Computed values

OH-terminated amorphous HfO<sub>2</sub> (6.7 OH nm⁻²), surface Hf atom (bonded to 5 O; 3.1 Å below the adsorbate-free surface's top heavy atom) beside reacted SiH2 (turned into H3OSi (with OH from the slab, on O)), 0.84 nm⁻² coverage
functional: r2SCAN on r2SCAN+rVV10 geometries
remark: one small patch, and a learned potential made the glass; other products may be lower
Hf Bader charge (ground state): 2.32 e